First-principles data

DFT (r2SCAN) run on MnPd6V (P4/mmm, no. 123) finished: formation energy from the elements = -0.34 eV per atom
MACE-MPA-0 (machine-learned potential) run on ordered Ba2HgAs0.5P1.5 (P1, no. 1), P1 order with 38% unlike pairs finished: formation energy from the elements = -0.81 eV per atom